DFT results

## GeSi11 (space group Pmm2), +3% uniaxial strain along [010]
r2SCAN meta-GGA results
calculated bandgap: 0.46 eV

## wurtzite GaN (space group P63mc), +3% biaxial strain in the (0001) plane, other dimensions held
GLLB-SC results
calculated bandgap: 2.31 eV
measured: unstrained GaN (wurtzite, P63mc): band gap = 3.44 eV (300 K)